First-principles data

formula & symmetry & functional & result \\
\hline
ordered FrTlI$_{0.5}$Br$_{1.5}$ & Pm & DFT-r2SCAN & mean Br–neighbor distance (6 nearest neighbors) 3.564 Å; mean I–neighbor distance (6 nearest neighbors) 3.681 Å \\
Ca4TeSBr2 & P2/m & DFT-r2SCAN & mean Br–neighbor distance (6 nearest neighbors) 3.112 Å \\